crystal & symmetry & method & result \\
\hline
V$_5$S$_4$ (vanadium sulfide) & #87 & r2SCAN & Θ$_{CW}$ -2100 K \\
Ta-Rh-Pt-Cu compound TaRhPtCu & #119 & r2SCAN & main component V$_{zz}$ of the EFG tensor at Pt 5.58 ×10²¹ V/m²; EFG asymmetry parameter η at the Pt site 0.00 \\